Simulation summary

Within optB88-vdW//rev-vdW-DF2, MoONCl3(ad) → MoONCl2(ad) + Cl(ad) on β-Mo2N(001) (Mo/N-terminated) (remark: this method puts whole depositions too far uphill) is found to have a Δ_rE for separately adsorbed species of -1.43 eV.
Within DD-r2SCAN, the Mn_Zn defect in zincite (ZnO) (ground-state configuration in each charge state) (remark: not checked against measurements) is found to have a P_min (q = +2, E_F at VBM), lowest principal value of the elastic dipole tensor P_ij (P > 0 for expansion) of 2.2 eV, an intermediate principal component of the defect elastic dipole in charge state +2, Fermi energy at the valence-band maximum, positive for a defect that expands the host of 4.9 eV and a P_1 in the +2 charge state for E_F = E_v (elastic dipole principal values ordered P_1 ≥ P_2 ≥ P_3, positive for dilatation of the crystal) of 8.9 eV.